{"compound": "interstitial H near the Al₂O₃/In-terminated InAs(001) interface", "system": "2.0 Å into the InAs from interface 2, the lower cation-terminated (001) face of InAs against Al2O3, bonded to 1 As at charge +1, bonded to 1 In at charge -1", "method": "DFT-HSE06", "remark": "one site in one model; this method missed its lab check", "isotropic In-115 hyperfine coupling of the atom with the most spin (charge state 0) [MHz]": 2069.8}